Relaxed structures from a DFT study of these cases:
- an O vacancy with added H and F near the interface of amorphous Al2O3 on amorphous InGaZnO4
- an O vacancy near the interface of amorphous Al2O3 on amorphous InGaZnO4

They can include metastable forms and reference structures, such as a clean host or a free molecule. Learned potentials proposed many of the starting structures, and made any amorphous part.

A periodic cell (Al52FGa20HIn20O157Zn20, charge +1, net moment 1 μB), relaxed in r2SCAN:
271
Lattice="11 0 0 0 11 0 0 0 25.6374" pbc="T T T"
O 7.583 9.518 0.231
O 0.289 9.941 0.203
Ga 8.291 3.78 0.351
In 2.539 3.973 0.533
O 5.648 7.16 0.553
Zn 3.577 0.571 0.72
Zn 7.056 0.309 0.794
Ga 5.662 5.303 1.122
O 8.943 5.368 1.086
In 3.557 7.54 1.091
O 1.397 7.751 1.117
In 9.427 9.119 1.064
O 5.857 3.264 1.196
In 10.942 6.17 1.2
O 3.811 5.412 1.327
O 9.087 2.684 1.615
O 3.34 9.822 1.579
O 0.4 0.986 1.732
O 3.09 2.233 1.658
Zn 10.988 2.912 1.671
Zn 1.459 9.683 1.845
O 0.931 4.502 2.169
O 5.796 0.328 2.351
O 8.747 10.679 2.399
O 9.64 7.574 2.53
Ga 5.76 2.154 2.601
O 6.375 5.597 2.866
Zn 8.427 5.861 2.967
Ga 10.333 0.334 3.077
O 4.289 7.722 3.086
Ga 2.82 2.063 3.458
Zn 8.84 2.915 3.528
O 0.364 9.759 3.477
In 4.245 9.903 3.5
O 1.037 6.746 3.685
O 7.143 2.133 3.824
O 4.566 2.728 3.913
Zn 4.962 4.747 4.001
Ga 1.314 4.905 3.987
Ga 10.719 8.008 3.987
O 2.874 0.387 4.144
In 7.345 10.968 4.147
O 9.365 4.599 4.235
O 1.565 3.036 4.322
Zn 2.862 7.15 4.29
In 6.023 7.366 4.313
O 10.073 1.5 4.465
O 6.002 9.429 4.466
O 3.177 5.219 4.591
O 7.929 6.93 4.985
Zn 1.569 10.224 5.037
O 2.936 8.873 5.128
O 8.76 10.087 5.434
Ga 5.697 2.481 5.522
O 6.161 4.287 5.525
Zn 0.119 2.981 5.659
O 10.652 8.171 5.786
O 6.547 0.937 5.946
O 0.833 4.951 5.914
In 8.295 5.023 5.956
O 5.022 6.87 6.123
In 9.746 0.576 6.459
In 2.773 4.145 6.455
O 4.125 2.421 6.616
In 8.641 8.282 6.587
O 0.803 10.797 6.733
Zn 0.265 6.574 6.76
O 9.711 2.668 7.011
In 3.857 8.348 6.951
Zn 2.717 0.982 7.102
O 1.488 2.568 7.162
Zn 5.662 5.441 7.335
O 4.109 10.457 7.337
O 9.378 6.35 7.39
O 1.729 7.717 7.616
In 6.309 10.876 7.686
O 7.41 4.453 7.772
O 7.009 8.876 7.799
Ga 0.784 9.325 7.877
O 8.407 0.452 8.116
O 4.015 4.588 8.111
In 8.061 2.579 8.484
Ga 4.397 2.742 8.561
O 10.089 9.083 8.626
O 6.053 1.904 8.654
In 0.215 3.086 8.766
Zn 8.484 5.558 9.005
O 3.273 1.235 9.143
O 4.172 8.376 9.072
O 5.95 6.168 9.227
Ga 3.832 10.276 9.248
O 1.913 9.806 9.348
O 9.404 3.853 9.614
Zn 2.232 7.663 9.58
O 10.857 1.215 9.651
In 6.299 8.2 9.653
O 1.704 3.917 9.945
O 5.629 10.46 9.889
In 9.301 10.914 9.956
Zn 1.56 0.544 10.106
Ga 9.975 7.919 10.125
Ga 4.644 5.307 10.178
O 8.309 7.087 10.235
O 4.549 3.431 10.391
O 0.489 6.965 10.393
Zn 6.074 1.356 10.589
O 8.032 1.517 10.591
O 3.185 6.422 10.735
Ga 2.859 2.973 11.112
O 9.765 9.379 11.311
In 1.252 5.363 11.544
In 9.235 2.867 11.599
O 2.173 1.38 11.701
O 3.394 9.376 11.833
O 5.427 5.933 11.93
Zn 7.505 6.239 11.903
Ga 4.232 7.536 11.92
O 5.905 8.498 11.951
O 10.984 3.728 12.142
O 5.229 1.294 12.315
Zn 5.041 10.37 12.333
O 8.165 4.523 12.403
O 2.779 4.169 12.49
O 10.133 1.179 12.809
Ga 0.971 1.27 13.062
Ga 9.799 8.871 13.079
Zn 4.277 4.942 13.233
O 8.306 7.678 13.228
Ga 2.293 9.096 13.308
O 0.56 8.232 13.441
O 3.28 7.341 13.477
O 0.73 5.553 13.717
Ga 6.697 8.412 13.73
Ga 5.908 2.13 13.761
O 7.748 2.233 13.89
Al 0.105 3.952 13.88
O 1.511 10.728 13.911
O 5.861 4.001 14.066
Al 7.921 4.04 14.062
O 6.26 10.158 14.068
O 1.054 2.556 14.36
O 9.501 9.919 14.544
Al 0.685 6.953 14.688
In 9.323 1.055 14.767
O 9.591 3.825 14.817
O 3.093 9.186 15.131
O 7.56 5.431 15.184
O 4.057 5.632 15.248
O 5.76 7.47 15.166
Al 3.669 7.457 15.289
O 5.344 1.455 15.429
Al 5.77 5.325 15.427
O 10.225 7.23 15.626
Al 1.913 10.4 15.63
Al 6.223 10.911 15.657
O 2 6.765 15.822
O 3.084 3.34 15.881
Al 9.818 8.973 16.003
Al 1.434 2.464 16.125
Al 2.49 5.007 16.096
Al 8.677 6.497 16.126
O 7.869 0.293 16.211
O 8.173 8.241 16.335
O 2.26 0.922 16.353
O 0.75 4.218 16.412
O 0.449 9.652 16.408
O 10.562 1.836 16.457
Al 4.581 2.704 16.498
Al 9.922 3.566 16.653
O 5.723 4.075 16.768
Al 6.461 8.086 16.846
O 5.555 9.713 16.769
O 8.12 2.872 17.108
O 9.081 5.147 17.229
O 4.063 7.625 17.302
Al 7.342 4.443 17.403
O 6.846 6.321 17.461
Al 7.959 1.232 17.699
Al 4.225 9.282 17.833
O 2.749 10.108 17.811
O 2.655 5.173 17.875
O 4.253 1.908 18.012
O 1.562 2.482 18.135
Al 0.986 9.542 18.118
Al 2.631 0.975 18.211
Al 2.774 6.849 18.29
O 10.329 3.448 18.528
Al 1.199 4.268 18.495
O 6.504 0.661 18.557
O 1.401 7.901 18.574
O 10.2 9.049 18.632
Al 10.902 1.758 18.703
O 6.764 8.548 18.652
O 9.301 0.805 18.775
O 0.842 0.156 18.889
O 0.192 5.715 18.913
Al 7.27 6.928 19.125
F 7.62 4.466 19.205
Al 9.573 4.983 19.177
Al 10.716 7.396 19.271
O 8.959 6.73 19.354
Al 5.081 1.535 19.538
Al 6.431 10.146 19.543
O 4.681 9.315 19.661
Al 9.474 10.283 19.672
O 3.501 6.721 19.938
O 3.362 0.779 19.974
O 6.024 6.288 20.247
O 1.882 4.224 20.307
O 0.43 1.891 20.508
O 5.939 2.869 20.494
O 7.937 10.021 20.459
Al 4.859 7.692 20.659
Al 0.942 0.178 20.764
O 5.702 0.349 20.836
O 1.983 9.683 20.838
O 9.736 4.677 20.94
Al 5.962 4.625 20.988
Al 2.887 5.476 21.024
O 0.013 7.464 21.014
Al 3.703 10.297 21.018
O 10.364 10.421 21.148
Al 1.294 3.023 21.466
O 4.29 4.604 21.72
O 6.417 8.42 21.722
Al 6.6 1.673 21.847
Al 0.017 5.774 21.813
Al 1.526 8.175 21.767
O 3.764 8.424 21.928
O 1.826 6.359 22.111
Al 7.663 9.665 22.158
O 8.246 2.362 22.267
O 7.148 4.874 22.333
Al 8.839 4.215 22.403
H 6.251 7.781 22.448
O 2.662 2.454 22.513
O 1.037 0.402 22.564
O 0.484 4.054 22.632
O 3.907 10.959 22.763
Al 10.601 10.269 22.937
O 6.979 0.103 22.996
Al 4.088 3.354 22.977
O 9.074 9.109 23.047
O 5.584 2.413 23.133
O 9.739 5.957 23.073
Al 2.49 0.853 23.325
O 5.15 6.607 23.342
O 0.73 8.839 23.28
Al 4.147 8 23.603
Al 6.594 5.784 23.776
Al 9.288 7.477 23.796
Al 5.365 10.884 23.801
Al 8.735 1.789 23.901
O 10.011 0.583 24.192
O 9.327 3.58 24.187
O 7.587 7.197 24.23
Al 0.113 3.98 24.335
O 5.37 9.169 24.267
O 4.053 3.524 24.717
O 2.827 8.036 24.715
O 2.177 0.574 24.988
Al 1.045 8.396 25.022
Al 5.716 2.681 25.056
O 6.662 4.612 25.097
O 7.515 1.994 25.188
O 0.986 5.207 25.211
O 10.274 7.674 25.245
Al 6.564 8.271 25.239
O 5.21 0.867 25.259
O 0.595 2.618 25.341
Al 0.468 0.782 25.52

A periodic cell (Al52FGa20HIn20O157Zn20, charge +1, net moment 1 μB), relaxed in r2SCAN:
271
Lattice="11 0 0 0 11 0 0 0 25.6374" pbc="T T T"
O 7.598 9.501 0.199
O 0.285 9.916 0.22
Ga 8.266 3.774 0.363
In 2.547 3.953 0.551
O 5.658 7.169 0.575
Zn 3.576 0.547 0.72
Zn 7.076 0.286 0.794
Ga 5.673 5.299 1.103
O 8.946 5.354 1.091
In 3.555 7.522 1.116
O 1.384 7.727 1.13
In 9.424 9.091 1.073
O 5.874 3.236 1.179
In 10.943 6.145 1.213
O 3.824 5.394 1.317
O 9.076 2.667 1.606
O 3.338 9.801 1.588
O 0.396 0.958 1.741
O 3.088 2.206 1.661
Zn 10.98 2.881 1.684
Zn 1.46 9.661 1.862
O 0.937 4.468 2.17
O 5.798 0.304 2.334
O 8.744 10.658 2.392
O 9.639 7.551 2.535
Ga 5.767 2.131 2.591
O 6.38 5.572 2.855
Zn 8.426 5.841 2.977
Ga 10.329 0.304 3.086
O 4.29 7.697 3.099
Ga 2.825 2.038 3.465
Zn 8.842 2.894 3.529
O 0.362 9.733 3.485
In 4.248 9.88 3.508
O 1.038 6.717 3.679
O 7.149 2.104 3.812
O 4.574 2.704 3.905
Zn 4.975 4.722 3.999
Ga 1.318 4.878 3.99
Ga 10.722 7.98 3.991
O 2.875 0.361 4.145
In 7.349 10.945 4.146
O 9.372 4.576 4.236
O 1.571 3.01 4.333
Zn 2.861 7.122 4.301
In 6.027 7.34 4.32
O 10.075 1.482 4.462
O 6.009 9.404 4.462
O 3.184 5.192 4.581
O 7.937 6.904 4.984
Zn 1.571 10.2 5.044
O 2.936 8.847 5.13
O 8.773 10.065 5.427
Ga 5.698 2.457 5.521
O 6.174 4.258 5.521
Zn 0.126 2.968 5.676
O 10.661 8.146 5.787
O 6.551 0.911 5.937
O 0.843 4.936 5.915
In 8.303 4.997 5.963
O 5.028 6.843 6.129
In 2.783 4.122 6.449
In 9.754 0.561 6.455
O 4.126 2.39 6.607
In 8.653 8.261 6.587
O 0.812 10.782 6.736
Zn 0.276 6.556 6.772
O 9.71 2.654 7.006
In 3.861 8.324 6.952
Zn 2.721 0.965 7.11
O 1.492 2.559 7.181
O 4.114 10.434 7.329
Zn 5.665 5.423 7.355
O 9.388 6.329 7.395
O 1.736 7.704 7.625
In 6.319 10.851 7.676
O 7.413 4.443 7.78
O 7.018 8.848 7.789
Ga 0.8 9.317 7.891
O 8.417 0.432 8.108
O 4.019 4.561 8.094
In 8.073 2.565 8.481
O 6.064 1.888 8.637
Ga 4.408 2.733 8.559
O 10.102 9.065 8.626
In 0.236 3.079 8.793
Zn 8.492 5.544 9.017
O 3.298 1.216 9.144
O 4.181 8.355 9.067
Ga 3.846 10.255 9.24
O 5.96 6.147 9.251
O 1.927 9.799 9.355
O 10.89 1.193 9.64
O 9.415 3.835 9.615
Zn 2.252 7.645 9.589
In 6.308 8.184 9.652
O 5.654 10.43 9.861
In 9.326 10.905 9.942
O 1.729 3.905 9.977
Zn 1.597 0.546 10.121
Ga 9.994 7.904 10.129
O 8.325 7.08 10.241
Ga 4.688 5.296 10.252
O 4.581 3.422 10.39
O 0.51 6.953 10.406
Zn 6.094 1.324 10.562
O 8.048 1.498 10.575
O 3.21 6.413 10.751
Ga 2.906 2.986 11.146
O 9.786 9.378 11.299
In 9.216 2.857 11.614
In 1.288 5.353 11.565
O 2.194 1.4 11.716
O 3.397 9.372 11.818
Zn 7.532 6.251 11.932
Ga 4.241 7.516 11.949
O 5.447 5.931 11.977
O 5.904 8.498 11.959
O 10.967 3.737 12.147
O 5.236 1.254 12.272
Zn 5.045 10.349 12.316
O 8.151 4.51 12.387
O 2.849 4.196 12.513
O 10.145 1.169 12.796
Ga 0.971 1.312 13.057
Ga 9.808 8.896 13.068
O 8.316 7.715 13.225
Zn 4.378 4.875 13.335
Ga 2.299 9.124 13.295
O 0.57 8.259 13.435
O 3.265 7.372 13.491
Ga 5.938 2.059 13.724
O 0.732 5.556 13.715
Ga 6.703 8.44 13.734
O 7.787 2.205 13.847
Al 0.033 3.986 13.881
O 1.513 10.758 13.896
Al 7.812 4.045 14.045
O 5.888 3.886 14.06
O 6.285 10.189 14.069
O 0.992 2.595 14.368
O 9.503 9.928 14.548
Al 0.705 6.968 14.663
In 9.329 1.058 14.759
O 9.53 3.883 14.849
O 7.54 5.526 15.046
O 3.108 9.235 15.132
O 5.745 7.583 15.174
O 4.118 5.684 15.304
Al 3.688 7.508 15.279
O 5.327 1.428 15.401
O 10.232 7.223 15.588
Al 1.918 10.443 15.606
Al 5.834 5.607 15.701
Al 6.228 10.911 15.669
O 2.016 6.796 15.805
O 3.064 3.385 15.859
Al 8.661 6.5 16.049
Al 9.838 8.958 15.98
Al 1.405 2.524 16.118
Al 2.514 5.057 16.095
O 7.866 0.341 16.216
O 2.216 0.974 16.331
Al 4.596 2.739 16.414
O 0.722 4.272 16.446
O 8.213 8.24 16.38
O 0.456 9.665 16.397
O 10.537 1.884 16.482
Al 9.862 3.606 16.659
O 5.729 4.065 16.772
O 5.603 9.732 16.833
Al 6.518 8.091 16.938
O 8.108 2.939 17.183
O 6.663 6.293 17.249
O 8.991 5.244 17.3
O 4.079 7.662 17.315
Al 7.272 4.501 17.51
Al 7.959 1.272 17.703
Al 4.225 9.318 17.834
O 2.77 10.18 17.778
O 4.269 1.94 17.941
O 2.624 5.212 17.892
O 1.556 2.531 18.133
Al 1.03 9.591 18.081
Al 2.647 1.047 18.162
Al 2.848 6.868 18.31
Al 1.132 4.328 18.445
O 10.326 3.487 18.531
O 6.516 0.697 18.581
O 1.504 7.963 18.55
O 9.318 0.822 18.75
Al 10.908 1.778 18.669
O 6.843 8.58 18.689
O 10.237 9.012 18.664
O 0.051 5.81 18.82
O 0.836 0.168 18.877
Al 9.525 4.956 19.178
F 7.651 4.508 19.284
Al 10.945 7.476 19.294
Al 5.093 1.584 19.473
Al 6.424 10.175 19.568
O 4.646 9.321 19.663
Al 9.51 10.313 19.653
O 3.348 0.891 19.921
O 8.838 6.832 19.862
Al 7.178 7.409 19.924
O 3.426 6.743 19.996
O 5.898 6.242 20.241
O 1.739 4.324 20.33
O 0.419 1.892 20.488
O 5.966 2.855 20.472
O 7.97 10.137 20.457
Al 0.962 0.181 20.755
O 5.615 0.348 20.811
H 9.104 6.6 20.773
Al 4.772 7.694 20.764
O 9.764 4.701 20.936
O 2.071 9.735 20.858
Al 5.941 4.599 20.979
O 0.187 7.421 21.018
Al 3.76 10.46 20.954
Al 2.87 5.464 21.066
O 10.415 10.37 21.12
O 6.508 8.346 21.372
Al 1.268 3.019 21.458
O 4.26 4.535 21.672
Al 6.586 1.65 21.847
Al 1.692 8.19 21.843
Al 0.135 5.737 21.885
O 3.693 8.327 22.031
Al 7.604 9.6 22.114
O 1.883 6.311 22.248
O 8.245 2.34 22.268
O 7.168 4.887 22.291
Al 8.852 4.196 22.399
O 2.643 2.454 22.501
O 1.014 0.426 22.556
O 0.452 4.015 22.657
O 3.896 10.967 22.745
O 6.912 0.043 22.938
Al 10.603 10.249 22.913
Al 4.075 3.345 22.987
O 9.738 6 23.001
O 9.055 9.072 22.981
O 5.589 2.43 23.118
Al 2.473 0.848 23.325
O 0.759 8.849 23.289
O 5.028 6.406 23.457
Al 6.579 5.772 23.749
Al 4.164 7.872 23.667
Al 9.272 7.476 23.799
Al 5.336 10.821 23.795
Al 8.752 1.782 23.906
O 9.999 0.545 24.183
O 9.321 3.582 24.18
O 7.578 7.167 24.216
O 5.394 9.095 24.202
Al 0.11 3.929 24.367
O 4.035 3.459 24.728
O 2.833 8.032 24.758
O 2.171 0.542 24.985
Al 5.714 2.64 25.046
Al 1.048 8.386 25.036
O 6.679 4.596 25.085
O 5.202 0.823 25.237
O 7.513 1.956 25.17
O 0.976 5.169 25.219
O 10.272 7.66 25.234
Al 6.578 8.246 25.228
O 0.576 2.568 25.351
Al 0.464 0.743 25.531

A periodic cell (Al52FGa20HIn20O157Zn20), relaxed in r2SCAN:
271
Lattice="11 0 0 0 11 0 0 0 25.6374" pbc="T T T"
O 7.593 9.516 0.208
O 0.295 9.935 0.181
Ga 8.287 3.779 0.346
In 2.536 3.968 0.527
O 5.646 7.152 0.532
Zn 3.586 0.565 0.721
Zn 7.125 0.313 0.835
Ga 5.66 5.295 1.114
O 8.941 5.368 1.068
In 3.557 7.537 1.087
O 1.397 7.746 1.102
In 9.433 9.11 1.054
O 5.855 3.258 1.182
In 10.943 6.165 1.198
O 3.809 5.409 1.307
O 3.087 2.229 1.648
O 9.085 2.679 1.602
O 3.337 9.812 1.565
O 0.393 0.977 1.718
Zn 10.987 2.904 1.673
Zn 1.456 9.677 1.84
O 0.936 4.497 2.15
O 5.79 0.325 2.33
O 8.731 10.693 2.361
O 9.638 7.569 2.518
Ga 5.749 2.15 2.591
O 6.374 5.588 2.85
Zn 8.422 5.861 2.959
Ga 10.321 0.33 3.065
O 4.284 7.714 3.079
Ga 2.811 2.062 3.452
Zn 8.835 2.913 3.522
O 0.35 9.754 3.462
In 4.237 9.897 3.495
O 1.033 6.744 3.664
O 7.136 2.132 3.807
O 4.556 2.727 3.902
Zn 4.959 4.749 3.997
Ga 1.306 4.902 3.977
Ga 10.711 8 3.985
O 2.86 0.381 4.124
In 7.335 10.97 4.146
O 9.375 4.599 4.214
O 1.541 3.03 4.296
Zn 2.857 7.147 4.292
In 6.022 7.362 4.313
O 10.061 1.498 4.448
O 5.997 9.425 4.453
O 3.169 5.214 4.581
O 7.935 6.923 4.972
Zn 1.558 10.219 5.031
O 2.933 8.872 5.125
O 8.761 10.082 5.412
Ga 5.684 2.485 5.516
O 6.158 4.286 5.515
Zn 0.112 2.984 5.65
O 10.658 8.173 5.784
O 6.521 0.931 5.929
O 0.827 4.955 5.901
In 8.306 5.014 5.947
O 5.014 6.867 6.119
In 9.745 0.574 6.447
In 2.766 4.165 6.463
O 4.109 2.431 6.607
In 8.635 8.282 6.579
O 0.808 10.8 6.734
Zn 0.263 6.573 6.766
O 9.701 2.675 6.996
In 3.855 8.349 6.955
Zn 2.699 0.982 7.096
O 1.479 2.579 7.152
Zn 5.668 5.444 7.326
O 9.376 6.351 7.385
O 4.103 10.463 7.35
O 1.731 7.711 7.622
In 6.295 10.882 7.681
O 7.404 4.453 7.763
O 6.997 8.886 7.796
Ga 0.779 9.319 7.871
O 8.396 0.456 8.101
O 4.02 4.59 8.124
In 8.055 2.58 8.473
Ga 4.385 2.736 8.548
O 6.041 1.896 8.636
O 10.085 9.077 8.628
In 0.207 3.092 8.754
Zn 8.476 5.562 8.995
O 3.245 1.251 9.142
O 4.172 8.379 9.08
O 5.958 6.166 9.224
O 1.903 9.81 9.35
Ga 3.815 10.281 9.26
O 9.399 3.861 9.606
Zn 2.234 7.664 9.587
O 10.815 1.245 9.694
In 6.306 8.2 9.653
O 1.707 3.903 9.943
In 9.27 10.9 9.947
O 5.582 10.482 9.957
Zn 1.521 0.548 10.091
Ga 9.981 7.913 10.129
Ga 4.644 5.293 10.153
O 8.316 7.078 10.245
O 4.561 3.412 10.389
O 0.501 6.964 10.411
Zn 6.053 1.405 10.589
O 8.012 1.525 10.588
O 3.19 6.404 10.732
Ga 2.864 2.946 11.096
O 9.781 9.372 11.32
In 1.268 5.349 11.539
In 9.252 2.86 11.57
O 2.167 1.358 11.694
O 3.392 9.348 11.827
O 5.432 5.914 11.926
Zn 7.509 6.217 11.894
Ga 4.236 7.516 11.918
O 5.908 8.478 11.96
O 10.984 3.733 12.143
Zn 5.067 10.359 12.241
O 5.217 1.292 12.325
O 8.169 4.501 12.41
O 2.783 4.136 12.485
O 10.134 1.183 12.82
Ga 0.974 1.255 13.06
Ga 9.804 8.848 13.077
Zn 4.289 4.908 13.207
O 8.312 7.655 13.245
Ga 2.302 9.081 13.303
O 3.284 7.326 13.479
O 0.569 8.216 13.454
O 0.768 5.528 13.743
Ga 6.7 8.404 13.724
Ga 5.908 2.109 13.768
O 7.744 2.216 13.923
Al 0.112 3.937 13.877
O 1.514 10.713 13.91
O 5.86 3.984 14.068
Al 7.929 4.017 14.065
O 6.281 10.15 14.065
O 1.055 2.54 14.364
O 9.511 9.902 14.545
Al 0.701 6.938 14.695
In 9.326 1.035 14.767
O 9.601 3.818 14.822
O 3.099 9.172 15.136
O 7.561 5.4 15.2
O 4.055 5.615 15.244
O 5.764 7.45 15.168
Al 3.678 7.443 15.284
O 5.35 1.437 15.442
Al 5.766 5.305 15.416
O 10.236 7.212 15.631
Al 1.916 10.384 15.623
Al 6.234 10.894 15.652
O 2.009 6.758 15.842
O 3.087 3.322 15.883
Al 9.825 8.955 16
Al 1.438 2.448 16.126
Al 2.497 4.993 16.091
Al 8.686 6.481 16.118
O 7.878 0.274 16.218
O 8.181 8.222 16.337
O 2.261 0.903 16.356
O 0.757 4.204 16.426
O 0.455 9.637 16.41
O 10.567 1.822 16.466
Al 4.585 2.689 16.5
Al 9.927 3.554 16.653
O 5.721 4.063 16.77
Al 6.466 8.068 16.843
O 5.564 9.698 16.767
O 8.123 2.862 17.108
O 9.088 5.137 17.23
O 4.075 7.612 17.302
Al 7.345 4.437 17.391
O 6.85 6.309 17.465
Al 7.962 1.223 17.697
Al 4.232 9.27 17.827
O 2.755 10.094 17.819
O 2.665 5.157 17.873
O 4.253 1.894 18.014
O 1.567 2.467 18.136
Al 0.992 9.53 18.117
Al 2.633 0.96 18.212
Al 2.777 6.837 18.276
O 10.331 3.436 18.528
Al 1.202 4.255 18.484
O 6.507 0.651 18.555
O 1.404 7.887 18.57
O 6.773 8.538 18.65
O 10.205 9.037 18.633
Al 10.905 1.746 18.695
O 9.304 0.795 18.775
O 0.845 0.144 18.885
O 0.195 5.703 18.908
Al 7.275 6.917 19.123
F 7.624 4.456 19.199
Al 9.575 4.97 19.172
Al 10.719 7.383 19.266
O 8.964 6.719 19.354
Al 5.083 1.521 19.536
Al 6.436 10.135 19.539
O 4.688 9.305 19.655
Al 9.479 10.273 19.67
O 3.504 6.713 19.929
O 3.362 0.765 19.975
O 6.026 6.277 20.24
O 1.883 4.213 20.299
O 0.434 1.88 20.504
O 5.941 2.858 20.485
O 7.941 10.015 20.456
Al 4.864 7.681 20.652
Al 0.949 0.168 20.76
O 5.705 0.338 20.83
O 1.984 9.668 20.828
O 9.739 4.663 20.934
Al 5.964 4.613 20.98
Al 2.889 5.467 21.012
O 0.013 7.452 21.008
Al 3.706 10.28 21.017
O 10.37 10.413 21.144
Al 1.297 3.014 21.46
O 4.29 4.593 21.706
O 6.425 8.41 21.711
Al 6.601 1.661 21.843
Al 0.019 5.761 21.807
Al 1.523 8.164 21.76
O 3.772 8.42 21.918
O 1.83 6.351 22.099
Al 7.665 9.657 22.155
O 8.247 2.352 22.256
O 7.15 4.866 22.322
Al 8.839 4.205 22.397
H 6.255 7.772 22.438
O 2.667 2.444 22.502
O 1.048 0.39 22.557
O 0.492 4.048 22.625
O 3.912 10.949 22.757
Al 10.606 10.262 22.934
O 6.978 0.095 22.988
Al 4.09 3.347 22.97
O 9.078 9.1 23.037
O 5.588 2.412 23.12
O 9.737 5.95 23.06
Al 2.498 0.846 23.322
O 5.152 6.598 23.315
O 0.733 8.83 23.268
Al 4.152 7.991 23.595
Al 6.593 5.777 23.766
Al 9.288 7.469 23.788
Al 5.368 10.875 23.803
Al 8.738 1.784 23.893
O 10.013 0.578 24.176
O 9.328 3.574 24.169
O 7.585 7.191 24.216
Al 0.113 3.974 24.328
O 5.374 9.157 24.255
O 4.052 3.521 24.705
O 2.829 8.025 24.699
O 2.182 0.574 24.982
Al 5.715 2.668 25.05
Al 1.048 8.387 25.012
O 6.663 4.603 25.081
O 5.199 0.869 25.243
O 7.517 1.985 25.179
O 0.984 5.205 25.196
O 10.278 7.665 25.23
Al 6.57 8.267 25.234
O 0.592 2.611 25.329
Al 0.473 0.777 25.513
